Computed values

DFT (r2SCAN) predicts that Cu2KPS4 [Pmn2_1, no. 31] has a bulk modulus of 21 GPa.
DFT (r2SCAN) gives Fe2La3Sb6 [P2_1/m, no. 11] a bulk modulus of 63 GPa.
r2SCAN+U gives Fe4O11Sr4 [Cmmm, no. 65] a bulk modulus of 150 GPa.
DFT (r2SCAN) gives La8MoO32PtTa6 [P1, no. 1] a bulk modulus of 137 GPa.